ωB97M-V//ωB97X-D3(BJ) predicts that gaseous ZnMe(OPh) (name: methyl(phenoxo)zinc) has a weight of Zn-centered 4s orbitals in the relaxed anion's excess-electron orbital of 48 %, a weight of C-centered 2p orbitals in the relaxed anion's excess-electron orbital of 14 %, a weight of C-centered 2s orbitals in the relaxed anion's excess-electron orbital of 5 %, an excess-electron orbital weight outside the occupied free-atom shells (relaxed anion) of 27 % and an rms radius of the added electron's orbital at the anion equilibrium geometry of 2.2 angstrom.
ωB97M-V//ωB97X-D3(BJ) predicts that gaseous ZnEt(NEtMe) (name: ethyl(ethylmethylamido)zinc) (remark: the ion is at best metastable) has a weight of Zn-centered 4s orbitals in the relaxed anion's excess-electron orbital of 35 %, a weight of C-centered 2p orbitals in the relaxed anion's excess-electron orbital of 9 %, a weight of C-centered 2s orbitals in the relaxed anion's excess-electron orbital of 5 %, an excess-electron orbital weight outside the occupied free-atom shells (relaxed anion) of 43 % and an rms radius of the added electron's orbital at the anion equilibrium geometry of 2.6 angstrom.
ωB97M-V//ωB97X-D3(BJ) predicts that gaseous ZnMe(StBu) (name: (tert-butanethiolato)(methyl)zinc) has a weight of Zn-centered 4s orbitals in the relaxed anion's excess-electron orbital of 40 %, a weight of C-centered 2p orbitals in the relaxed anion's excess-electron orbital of 10 %, a weight of S-centered 3p orbitals in the relaxed anion's excess-electron orbital of 6 %, a weight of C-centered 2s orbitals in the relaxed anion's excess-electron orbital of 5 %, an excess-electron orbital weight outside the occupied free-atom shells (relaxed anion) of 34 % and an rms radius of the added electron's orbital at the anion equilibrium geometry of 2.5 angstrom.
ωB97M-V//ωB97X-D3(BJ) gives gaseous ZnMe(O2CH) (name: (formato)(methyl)zinc) a weight of Zn-centered 4s orbitals in the relaxed anion's excess-electron orbital of 47 %, a weight of C-centered 2p orbitals in the relaxed anion's excess-electron orbital of 13 %, a weight of C-centered 2s orbitals in the relaxed anion's excess-electron orbital of 4 %, a weight of O-centered 2p orbitals in the relaxed anion's excess-electron orbital of 4 %, an excess-electron orbital weight outside the occupied free-atom shells (relaxed anion) of 29 % and an rms radius of the added electron's orbital at the anion equilibrium geometry of 2.3 angstrom.
ωB97M-V//ωB97X-D3(BJ) gives gaseous ZnClBr (name: bromochlorozinc) a weight of Zn-centered 4s orbitals in the relaxed anion's excess-electron orbital of 55 %, a weight of Br-centered 4p orbitals in the relaxed anion's excess-electron orbital of 14 %, a weight of Cl-centered 3p orbitals in the relaxed anion's excess-electron orbital of 11 %, an excess-electron orbital weight outside the occupied free-atom shells (relaxed anion) of 16 % and an rms radius of the added electron's orbital at the anion equilibrium geometry of 2.2 angstrom.
ωB97M-V//ωB97X-D3(BJ) gives gaseous ZnMe(NHtBu) (name: (tert-butylamido)(methyl)zinc) (remark: the ion is at best metastable) a weight of Zn-centered 4s orbitals in the relaxed anion's excess-electron orbital of 34 %, a weight of C-centered 2p orbitals in the relaxed anion's excess-electron orbital of 8 %, a weight of C-centered 2s orbitals in the relaxed anion's excess-electron orbital of 4 %, an excess-electron orbital weight outside the occupied free-atom shells (relaxed anion) of 46 % and an rms radius of the added electron's orbital at the anion equilibrium geometry of 2.9 angstrom.
ωB97M-V//ωB97X-D3(BJ) predicts that gaseous ZnBr2 (name: zinc dibromide) has a weight of Zn-centered 4s orbitals in the relaxed anion's excess-electron orbital of 54 %, a weight of Br-centered 4p orbitals in the relaxed anion's excess-electron orbital of 28 %, an excess-electron orbital weight outside the occupied free-atom shells (relaxed anion) of 16 % and an rms radius of the added electron's orbital at the anion equilibrium geometry of 2.2 angstrom.